Computed values

Task: estimate the PBE result for beta-SnF2 in P212121.
Answer: energy per atom referenced to the P41212 structure -0.20 meV atom⁻¹

Task: estimate the rigid-ion Morse (force field) result for titanium orthosilicate (TiSiO$_4$) in Pmn2$_1$, No. 31 (remark: without LO-TO splitting).
Answer: ω$_{max}$(Γ) 956 cm⁻¹

Task: estimate the PET-OMAD-S (machine-learned potential) result for Ta$_5$Nb in Pmm2, No. 25.
Answer: lowest zone-centre optic mode frequency (negative when imaginary) -161.0 cm⁻¹

Q: What does CHGNet 0.3.0 (machine-learned potential) give for Si$_2$GeSn in R3m, No. 160 (under uniaxial strain of -1% in the [11-20] direction) (remark: doubtful: it relaxed to a cell whose proportions differ from the given one's by over 8%)?
A: The volume is 24.5 Å³ per atom.